{"compound": "C36H24N6O8S4Zn2", "space_group": "P-1, No. 2", "method": "r2SCAN+rVV10 shifted to the HSE06 gap", "static index of refraction (electronic only)": 1.82, "electronic part of the relative permittivity (εel)": 3.30, "n(589 nm)": 1.88, "long-wavelength refractive-index anisotropy": 0.229, "optical birefringence at 589 nm": 0.255, "Abbe number Vd": 18}